{"formula": "ordered AlSe0.5S0.5", "sg": "Cmme", "case": "superlattice with 2/2 periodicity", "xc": "hybrid DFT (HSE06)", "mean distance from Se to its 5 nearest neighbours [Å]": 2.672}